Simulation summary

With PW91, we obtain for the (11-20) surface of CdZnTe2 (space group P3m1) (9.0 Å film) an E$_{vac}$ − E$_{CBM}$ of 3.76 eV.